{"formula": "excess Rh atom in non-crystalline CaMgSi2O6", "case": "+3 charge state, Fermi level at the middle of the gap, averaged over supercells using the most stable site in each", "xc": "DD-PBE0 on r2SCAN geometries", "remark": "not checked against measurements; a learned potential made the glass", "solution energy (against a free Rh atom) [eV]": -1.61}
{"formula": "interstitial O near the SiO2/Si0.5Ge0.5(001) interface, with Si0.5Ge0.5 strained to match Si", "case": "8.6 Å into the Si0.5Ge0.5 from interface 1, bonded to 2 Si at charge 0", "xc": "r2SCAN", "remark": "one site in one model; shallow levels aren't counted", "stable charge across the gap of Si0.5Ge0.5 [e]": 0.00}
{"formula": "cubic gallium arsenide", "sg": "No. 216", "case": "Ga vacancy at the perfect screw dislocation, Burgers vector 1/2⟨110⟩, line along ⟨110⟩, core structure: glide set, reconstructed with a double period, one defect per 16.0 Å of line", "xc": "HSE06 on r2SCAN geometries", "remark": "not checked against measurements", "most stable charge state (at the core, Fermi level at mid-gap) [e]": -1, "most stable charge state (in the bulk, Fermi level at mid-gap) [e]": -2, "transition level above the bulk valence band (+1/-1, at the core) [eV]": 0.46, "transition level above the bulk valence band (+3/+1, in the bulk) [eV]": 0.19, "transition level above the bulk valence band (+1/-2, in the bulk) [eV]": 0.51, "transition level above the bulk valence band (-2/-3, in the bulk) [eV]": 0.71}
{"formula": "amorphous Ga2O3 (a-Ga2O3)", "case": "O atom (bonded to 3 Ga at 1.85 to 1.95 Å) (the 2nd highest in coupling of 3 such), defect-free, melt-quenched sample 6", "xc": "r2SCAN", "remark": "such values missed their lab check; a learned potential made the glass", "quadrupole coupling C_Q of ¹⁷O [MHz]": 5.57, "field-gradient asymmetry η": 0.51}